Simulation summary

Within DFT (PBEsol), Fe<sub>Mn</sub> in MnCo<sub>2</sub>Al<sub>4</sub> (R-3m, no. 166) (1 in 6) is found to have a density of states within about 0.4 eV of the Fermi level of 0.547 states/eV per atom, a spin polarisation near the Fermi level of 6.49 %, a net spin moment of the cell of 1.366 μB and a largest spin moment on one atom of 2.664 μB.
As<sub>Mg</sub> (site 1 of 2) in Mg<sub>3</sub>V<sub>2</sub>O<sub>8</sub> (Cmce, no. 64) (1 in 6) was studied in DFT (PBEsol), where its substitution energy equals 5.59 eV.